Simulation summary

1. anti-bixbyite magnesium phosphide: G0W0 from r²SCAN minimum direct gap from r²SCAN-based G₀W₀ 2.78 eV, smallest vertical gap minus band gap by single-shot GW on r2SCAN orbitals 0.00 eV; vs measured: band gap 1.6 eV (approximate value)